Computed values

Sn3Ge8Si (space group P3m1), Ga on the Si site, 1-in-4 replacement
functional: LDA
remark: doubtful
substitution energy E_sub: -0.2 eV

Cd3ZnTeSe3 (space group Cm)
functional: Stillinger-Weber (force field)
bulk modulus: 55 GPa

SnGeIn4Te8 (space group P2/m)
functional: LDA
remark: doubtful: it includes the strain energy of another functional's geometry
E_form: -0.2 eV atom⁻¹

Ta2Nb2Se3S3 (space group Pm)
functional: WC
mean density of states in a window of roughly ±0.4 eV centred on E_F: 0.456 states/eV per atom

ThOsSi3 (space group I4mm)
functional: r²SCAN+rVV10
mean density of states in a window of roughly ±0.2 eV centred on E_F: 0.320 states/eV per atom

Cr4SnS8 (space group F-43m)
functional: HSEsol
net magnetic moment μ: 0.9 Bohr magnetons per atom

AgAlS2 (space group P3m1), Ca on the Ag site, 11.1% Ca doping
functional: r²SCAN
reflectivity R(λ = 589 nm): 21.25 %
RI at 589 nm: 2.709
optical constant k at λ = 589 nm: 0.061
RI at 193 nm: 2.527
optical constant k at λ = 193 nm: 1.851

TaNbPt4Al10 (space group Cmmm)
functional: BLYP
calculated bandgap energy: 0.0 eV